Computed values

We ran r²SCAN on La2RuPt3Si4 in P-4m2 and found that its average Bader charge of La is 1.62 e, its average Bader charge of Ru is -0.69 e, its average Bader charge of Pt is -1.76 e and its average Bader charge of Si is 0.68 e.
When C8H6BrNS in P212121 is calculated with r²SCAN+rVV10, the average Bader charge of C is 0.07 e, the average Bader charge of H is 0.09 e, the average Bader charge of N is -1.31 e, the average Bader charge of S is 0.27 e and the average Bader charge of Br is -0.06 e.
When CrNi2Ru in Pmmn is calculated with r²SCAN, the average Bader charge of Cr is 0.86 e, the average Bader charge of Ni is -0.23 e and the average Bader charge of Ru is -0.39 e.
We ran r²SCAN on Sc5TiNi6 in Immm and found that its average Bader charge of Sc is 1.48 e, its average Bader charge of Ti is 1.33 e and its average Bader charge of Ni is -1.46 e.
We ran r²SCAN on LaTaNbIr2 in I-4m2 and found that its average Bader charge of La is 1.51 e, its average Bader charge of Ta is 1.19 e, its average Bader charge of Nb is 1.16 e and its average Bader charge of Ir is -1.93 e.
When TiNbI6 in C2/m is calculated with r²SCAN+U+rVV10, the average Bader charge of Ti is 1.59 e, the average Bader charge of Nb is 1.44 e and the average Bader charge of I is -0.51 e.
When CuFe(PO4)2 in P21/m is calculated with r²SCAN+U, the average Bader charge of Cu is 1.39 e, the average Bader charge of Fe is 2.04 e, the average Bader charge of P is 3.87 e and the average Bader charge of O is -1.40 e.
When 6H-perovskite Ba3ZnSb2O9 is calculated with r²SCAN, the average Bader charge of Ba is 1.61 e, the average Bader charge of Zn is 1.45 e, the average Bader charge of Sb is 2.96 e and the average Bader charge of O is -1.36 e.